DFT results

When AsGa2Rh5 [Pbam] is calculated with PBEsol, the maximum distance from Ga to its first-shell neighbors is 2.978 Å.
We ran PBE on GaIn2N3 [Cm] (+1.2% uniaxial strain along [001]) and found that its maximum distance from Ga to its first-shell neighbors is 2.045 Å and its average Poisson strain is -0.360 %.
We ran PBEsol on AlGa3In2N6 [Cm] (-1.5% biaxial strain in the (001) plane) and found that its maximum distance from Ga to its first-shell neighbors is 1.995 Å and its εzz (z normal to the (001) plane) is 1.194 %.
We ran PBEsol on CrGaF5 [Immm] and found that its maximum distance from Ga to its first-shell neighbors is 1.905 Å.
When In2Ga2P3As [Pmm2] (-2% uniaxial strain along [100]) is calculated with PBEsol, the maximum distance from Ga to its first-shell neighbors is 2.465 Å and the average Poisson strain is 0.499 %.
When AlAs4Ga3 [Cm] (-0.5% biaxial strain in the (001) plane) is calculated with PBEsol, the maximum distance from Ga to its first-shell neighbors is 2.451 Å and the εzz (z normal to the (001) plane) is 0.378 %.
When In3Ga2AlP6 [Cm] (-1% uniaxial strain along [100]) is calculated with r2SCAN, the maximum distance from Ga to its first-shell neighbors is 2.431 Å and the average Poisson strain is 0.233 %.
We ran PBE on Al2GaN3 [Immm] (+2% biaxial strain in the (001) plane) and found that its maximum distance from Ga to its first-shell neighbors is 2.124 Å and its εzz (z normal to the (001) plane) is -0.587 %.
When AsClGaLi [I212121] (-1% biaxial strain in the (010) plane) is calculated with PBE (remark: doubtful), the maximum distance from Ga to its first-shell neighbors is 2.649 Å.
When AlGaN3Sc [Imm2] (+1% biaxial strain in the (001) plane) is calculated with PBE, the maximum distance from Ga to its first-shell neighbors is 2.218 Å and the εzz (z normal to the (001) plane) is -0.407 %.
We ran PBEsol on CoCuGaSb [Pmc21] and found that its maximum distance from Ga to its first-shell neighbors is 2.603 Å.
When GaIn3Se2Te2 [F222] (at 1.5 GPa) is calculated with r2SCAN, the maximum distance from Ga to its first-shell neighbors is 3.478 Å and the volume strain εV is -5.286 %.
When BeGa2O4 [P21/m] (+1.2% biaxial strain in the (001) plane) is calculated with PBE, the maximum distance from Ga to its first-shell neighbors is 1.907 Å and the εzz (z normal to the (001) plane) is -1.195 %.
We ran PBE on AlGaIn2O6 [Cm] (+0.5% biaxial strain in the (100) plane) and found that its maximum distance from Ga to its first-shell neighbors is 2.202 Å and its εzz (z normal to the (100) plane) is -0.503 %.
When As6Ga8PSb [Pmm2] (+1% biaxial strain in the (001) plane) is calculated with PBEsol, the maximum distance from Ga to its first-shell neighbors is 2.600 Å and the εzz (z normal to the (001) plane) is -0.921 %.
When Al2GaInO6 [Cm] (+1% biaxial strain in the (001) plane) is calculated with PBE, the maximum distance from Ga to its first-shell neighbors is 2.138 Å and the εzz (z normal to the (001) plane) is -0.680 %.
When Ga4Al4N7P [Cm] (-1.2% biaxial strain in the (010) plane) is calculated with PBEsol, the maximum distance from Ga to its first-shell neighbors is 2.175 Å and the εzz (z normal to the (010) plane) is 0.835 %.
When AlGa2InO6 [Cm] (-1% uniaxial strain along [001]) is calculated with PBE, the maximum distance from Ga to its first-shell neighbors is 1.901 Å and the average Poisson strain is 0.332 %.
We ran PBEsol on Ga3NPAs [Cm] (+2% biaxial strain in the (001) plane) and found that its maximum distance from Ga to its first-shell neighbors is 2.460 Å and its εzz (z normal to the (001) plane) is -1.633 %.
When Ga2Al2N3P [Cm] (+2.4% uniaxial strain along [010]) is calculated with PBE, the maximum distance from Ga to its first-shell neighbors is 2.234 Å and the average Poisson strain is -0.600 %.
We ran r2SCAN+D3(BJ) on Ga2In6Se5Te3 [Pm] (+1% biaxial strain in the (001) plane) and found that its maximum distance from Ga to its first-shell neighbors is 2.669 Å and its εzz (z normal to the (001) plane) is -0.733 %.
We ran PBEsol on Al2Ga3InN6 [Cm] (-1.5% biaxial strain in the (010) plane) and found that its maximum distance from Ga to its first-shell neighbors is 1.962 Å and its εzz (z normal to the (010) plane) is 1.099 %.
When Ga5InN6 [Cm] (+3% uniaxial strain along [100]) is calculated with PBEsol, the maximum distance from Ga to its first-shell neighbors is 2.009 Å and the average Poisson strain is -0.790 %.
We ran PBE on Al3As6GaIn2 [Cm] (+1% biaxial strain in the (010) plane) and found that its maximum distance from Ga to its first-shell neighbors is 2.539 Å and its εzz (z normal to the (010) plane) is -0.564 %.